DFT results

According to PET-MAD-S 1.6 (machine-learned potential), CaSrPb2S4 (space group P2/m) has a volume per atom of 26.2 Å³ per atom.

At the DFT-r2SCAN level, GaCoNi2O6 (space group R3) (+3% isotropic strain within the (0001) plane) shows a volume per atom of 9.3 Å³ per atom.